DFT results

Compound; Space group; System; Theory; Remark; Result
amorphous HfO2 with 6.7 OH per nm²; -; "reaction [C2H5O]* + HfI4 → I* + [C2H5O]HfI3 at a full inhibitor layer of ethanol (bound by EtOH + OH* → C2H5O* + H2O; 5.9 per nm²), 1.19 nm² cell, gas at 10 Pa"; transition-state theory on optB88-vdW//r2SCAN+rVV10; "not checked against measurements; from a constrained structure, not a true saddle; in the adsorbed product the ligand only bridges to the surface; one patch of a glass that a learned potential made; the products lie above the transition state; with estimated vibrations"; log10 of the backward rate constant (s⁻¹) at 250 °C 11.3
a-TiO₂ with an OH site density of 4.1 sites/nm²; -; "HfCl4 adsorbed on a full inhibitor layer of acetic acid (bound by AcOH + OH* → C2H3O2* + H2O; 4.1 per nm²), less one molecule per cell,, A = 1.46 nm² per cell"; transition-state theory on rev-vdW-DF2//r2SCAN+rVV10; "not checked against measurements; one patch of a glass that a learned potential made; with estimated vibrations"; "Arrhenius activation energy of molecular desorption at 250 °C 1.02 eV; common logarithm of k_des in s⁻¹ for the molecularly adsorbed species leaving intact at 150 °C 5.3; common logarithm of k_des in s⁻¹ for the molecularly adsorbed species leaving intact at 250 °C 7.6; common logarithm of k_des in s⁻¹ for the molecularly adsorbed species leaving intact at 350 °C 9.1"
H interstitial near the nitrided SiO₂/4H-SiC interface on the polar faces; -; 1.2 Å into the amorphous SiO2 from interface 2, the C face, (000-1), of 4H-SiC against nitrided SiO2, bonded to 1 N at charge +1, bonded to 1 O at charge -1; DFT (r2SCAN); "one site in one model; the H stays a proton, with its electrons on the stack's own atoms; its depth differs with its charge; the same calculation in HSE06 missed its lab check"; +1/-1 trap level above the valence band edge of 4H-SiC 1.63 eV
amorphous 10:1:1 indium-gallium-zinc oxide; -; "O atom (bonded to 2 In and 1 Ga; 3.16 Å from the defect) at an O vacancy holding one H (charge -1; as H on metal; the missing O was bonded to 3 In; nearest metals Ga at 1.6 Å, In at 2.1 Å, In at 2.1 Å, In at 2.2 Å and In at 3.9 Å)"; LAK on r2SCAN geometries; "such values missed their lab check; a learned potential made the glass; it may ionize in a larger cell; metals trap two of the electrons, and in HSE06 such forms are almost never as stable as charge +1"; ¹⁷O NMR quadrupolar coupling parameter C_Q 6.00 MHz
an isolated pair of neutral H and Ga atoms; -; lowest electronic state found, the interaction energy over the bare nuclei's repulsion; scalar-relativistic r2SCAN; not checked against measurements; "Coulomb screening function at an internuclear distance of 0.6 Å 0.0535; Coulomb screening function at an internuclear distance of 0.7 Å 0.0374; Coulomb screening function at an internuclear distance of 0.8 Å 0.0248; Coulomb screening function at an internuclear distance of 0.9 Å 0.0151; Coulomb screening function at an internuclear distance of 1 Å 0.00771; Coulomb screening function at an internuclear distance of 1.1 Å 0.00207"
Ti-doped 180° (100) domain wall (Ti on the Hf site) in the polar orthorhombic Pca2_1 phase of HfO₂; -; wall without tetragonal-mode reversal or polar-layer shift, moving with O kept inside its cation tetrahedron, one q = 0 defect per 51 Å² of wall, located at (0, 0, 0) in the non-polar parent cell; r2SCAN on r2SCAN+rVV10 geometries; "not checked against measurements; the fixed cell favours places midway through a step; depends on the cell's width"; "migration barrier for the domain-wall step through the defect, easier direction 0.320 eV; ΔE‡ of the domain-wall step through the defect, harder direction 0.320 eV; E_a for domain-wall motion past the defect (overall, easy direction) 0.432 eV; overall energy barrier for the domain wall to pass the defect, harder direction 0.434 eV"
the reaction Al(C2H5)(dmap)* → Al(C2H5)* + dmap* on Al/Ni-terminated NiAl(110); -; dmap: 1-dimethylamino-2-propoxide; harmonic transition-state theory on r2SCAN+rVV10//rev-vdW-DF2; "the same calculation in rev-vdW-DF2 missed its lab check on barriers; DFT didn't follow the whole path"; "log10(k_f/s⁻¹) at 200 °C 0.3; log10(k_f/s⁻¹) at 300 °C 2.5; log10(k_f/s⁻¹) at 400 °C 4.1; log10 of the reverse rate constant in s⁻¹ at 300 °C, per site at unit coverages 8.6"
methylated amorphous SiO2 (a model of SiOCH), with 2.8 Si-CH3 and 1.4 OH per nm²; -; reaction O-H* + Hf(MeCp)2Me(OMe) → O-Hf(MeCp)2(OMe)* + CH4 (Hf(MeCp)2Me(OMe) = methoxo(methyl)bis(methylcyclopentadienyl)hafnium), 1.45 nm² cell; ωB97M-V//r2SCAN+rVV10; "r2SCAN+rVV10 missed its lab check on barriers; one patch of a glass that a learned potential made; the slab may have a lower form"; "E_TS − E_IS, with the adsorbed state as initial state (IS) 0.92 eV; ΔE‡ relative to the separated reactants -0.23 eV"
polar o-phase Hf₀.₅Zr₀.₅O₂ (Pca2_1) doped with Y on 6.25% of cation sites, with 1.56% of the O sites vacant for charge compensation and a further 1.56% vacant uncompensated; -; 0 GPa, one Hf₁₅Zr₁₅Y₂O₆₂ quasirandom supercell, lowest of the unconstrained ferroelectric switching paths found, 32 formula units; DFT (r2SCAN); "not checked against measurements; its saddle is one of uniform reversal; a path that begins at a vacancy wasn't tried"; ΔE_sw (switching barrier) 32.8 meV per formula unit
Si(111) surface with each topmost Si atom bonded to one H atom; -; etch step (*Si)GeBr3 + HCl(g) → *SiH + GeBr3Cl(g) (HCl breaking the last Ge-Si back bond), simulation cell of 1.15 nm²; rev-vdW-DF2//r2SCAN+rVV10; not checked against measurements; "adsorption energy of the pre-reaction complex (negative if exothermic) -0.25 eV; energy of reaction for infinitely separated reactants and products 0.31 eV; energy of the adsorbed products relative to the separated reactants 0.06 eV; desorption energy of the gas-phase product 0.25 eV"
W_Ga-F complex near the a-Al₂O₃/a-InGaZnO₄ interface; -; within non-crystalline InGaZnO₄, 2.4 Å from interface no. 1; DFT (r2SCAN); "one site in one model; shallow levels aren't counted; includes a wider rearrangement of the stack"; stable charge state q for any E_F in the a-InGaZnO₄ gap 2 e
gas-phase reaction Fe(iPr-amd)2 + NH3 → Fe(NH2)(iPr-amd) + HiPr-amd; -; iPr-amd: N,N'-diisopropylacetamidinato; ωB97M-V//PBE0-D3(BJ); "not checked against measurements; the saddle lies below the separated products; the reactants first form a complex; the barrier from the reactants' complex may be much higher"; "enthalpy of activation at 298 K (one step, relative to separated reactants) -12.2 kJ/mol; ΔG^‡ at 298 K, 1 bar for one step, referenced to isolated reactants 37 kJ/mol; ΔG^‡ at 500 K, 1 bar for one step, referenced to isolated reactants 71 kJ/mol; ΔG^‡ at 700 K, 1 bar for one step, referenced to isolated reactants 103 kJ/mol"
Al on In's site with added H near the interface of amorphous HfO2 on amorphous In3GaZn2O8; -; 1.5 Å into the amorphous In3GaZn2O8 from interface 1; DFT (r2SCAN); "one site in one model; the passivant doesn't stay bonded at the defect; its depth differs with its charge; not checked against measurements"; "binding energy (positive if bound) relative to interstitial H 6.3 Å into the amorphous In₃GaZn₂O₈, Fermi level at the VBM of amorphous In₃GaZn₂O₈ 0.43 eV; hydrogen binding energy with respect to interstitial H 6.3 Å into amorphous In₃GaZn₂O₈ (positive = bound), Fermi level in the middle of the amorphous In₃GaZn₂O₈ band gap 0.43 eV; E_bind (> 0 if bound) relative to interstitial H 6.3 Å into amorphous In₃GaZn₂O₈, E_F at CBM (a-In₃GaZn₂O₈) 0.43 eV"
individual Co atom on the (111) surface of Ir; -; -; r2SCAN+rVV10; -; "shortest distance to an Ir atom at the transition state of the lowest-barrier hop 2.39 angstrom; height h at the TS of the most favorable hop, above the top atom of the clean surface 1.93 angstrom; Bader charge at the saddle point of the lowest-barrier hop 0.49 e; absolute value of the Hirshfeld-projected spin moment on the adatom, easiest-hop TS 2.27 Bohr magnetons"
splitting of Mo(CO)₂* into Mo(CO)* and CO* on the (321) face of molybdenum with preadsorbed nitrogen at 10.8 × 10¹⁴ cm⁻²; -; in-plane cell area 1.11 nm²; harmonic transition-state theory on optB88-vdW//rev-vdW-DF2; "the same calculation in rev-vdW-DF2 missed its lab check on clean surfaces' barriers; the surface itself rearranges; the layer rearranges into a lower form than its reference; the layer has a lower arrangement that the search missed; the layer rearranges into a higher form than its reference, and a lower one may exist; the search may have missed a lower arrangement of the layer; only an estimate, as no saddle converged"; log10 of the reverse rate constant in s⁻¹ at 300 °C, per site at unit coverages 1.3
AlSb; F-43m; slip by 1/2[1-10] on (111), in the shuffle set, under 2% tensile biaxial strain in the plane; DFT (r2SCAN); not checked against measurements; "unstable SFE with out-of-plane relaxation only 1053 mJ/m²; normalized displacement at the GSFE curve maximum, with atoms relaxed only normal to the fault plane 0.5; ideal shear strength (atoms relaxed only normal to the slip plane) 8.05 GPa"
ordered Hf₀.₅Zr₀.₅O₂; No. 7; interstitial O, polar orthorhombic phase, Hf and Zr in alternate (001) planes, charge 0, at a 3-fold site of O, C1 symmetry, local vibrational mode: the only one, mainly a stretch of O-O; PBEsol at r2SCAN's lattice; "its lab check passed, but had no case like this; the structure may be metastable in r2SCAN"; harmonic frequency 920 1/cm
RuAl; No. 221; Sn incorporated on the Ru sublattice; RPBE; "not checked against measurements; may not be converged with the cell's size"; "defect formation energy relative to the lowest-energy Sn site at the Ru-rich limit where a native defect becomes spontaneous 1.86 eV; defect formation energy relative to the lowest-energy Sn site at the Al-rich limit where a native defect becomes spontaneous 0.00 eV; ΔE_f relative to the most stable Sn site (midpoint chemical potentials) 0.82 eV"
clean (001) face of TiSi₂ in the C54 structure; -; "surface Ti atom (bonded to 8 Si, and to Cl and Mo of the adsorbate; level with the adsorbate-free surface's top heavy atom) beside intact adsorbed MoO2Cl2, areal coverage of 0.64 per square nanometer"; r2SCAN ΔSCF on r2SCAN+rVV10 geometries; "its lab check passed, but had no case like this; the thin slab distorts; the surface is metastable, as it has a lower form; partly dissociated, with a bond stretched by over 18%; its calibration, in a metal, may not carry over; at best metastable, as a reacted form is lower"; Ti 2p3/2 core-level binding energy (CLBE, Fermi-level reference, aligned to one measured peak) 453.99 eV
P42/nmc-phase HfO₂ with 1.56% O-site vacancies left uncompensated; -; Hf₃₂O₆₃ supercell in its lowest-energy orientation, clamped to the +2% biaxially strained (111) plane of the polar phase; r2SCAN+rVV10; the tetragonal cell is distorted, and is tetragonal only on average; "average QTAIM atomic charge of Hf 2.69 e; average QTAIM atomic charge of O -1.37 e"
hydrogenated amorphous silicon carbonitride (SiCN:H) with 21% H (modelled as Si46N32C26H28); -; reaction Si-H + HF → Si-F + H2 of one molecule with one Si-H bond, at one 1.49 Å bond picked for a low transition state, with the attacked Si bonded to 1 H, 1 N and 2 C, and the leaving H to 1 Si, in the product; r2SCAN+rVV10; "the glass is a bond-switching model; other bonds change too"; "net charge on the attacked Si by Bader partitioning 2.96 e; Bader charge of the molecule-derived F -0.88 e"
water-induced Si–F bond rupture facilitated by HF in Si(OSiH₃)₂(OH)–F (a cluster mimicking fluorinated SiO₂) under aqueous conditions; -; explicit solvation by 3 further H2O, 1 mol dm⁻³ etchant, by an associative mechanism; ωB97M-V/C-PCM//B3LYP-D4; "this method missed its lab check; in ωB97M-V/SMD it lies below a neighboring minimum, so is no barrier from that side"; Gibbs energy ΔG of transition state 2 (transfer of hydrogen) relative to the infinitely separated reactants at 25 °C 63.1 kJ/mol
Y,Ce-codoped polar orthorhombic (Pca2_1) HfO₂ with Y on 12.5% and Ce on 6.25% of the cation sites and compensating vacancies on 3.12% of the O sites; -; cell and ions relaxed to zero stress, single Hf₂₆Y₄Ce₂O₆₂ SQS cell; hybrid DFT (HSE06); the polar phase is strongly distorted; "mean static relative permittivity at constant strain 26.3; κ along the long axis a (static, fixed strain) 20.9; clamped static relative permittivity along b 25.8; ε_c at fixed strain (static, polar axis) 32.3"
Ce-substituted Pca2₁ HfO₂, 6.25% of cation sites; -; lattice-matched to the polar phase's (001) plane under -2% biaxial strain, own minimum-energy orientation, cation disorder from a single Hf₃₀Ce₂O₆₄ SQS; DFT (r2SCAN); not checked against measurements; energy relative to the polar orthorhombic Pca2_1 film -23.1 meV per formula unit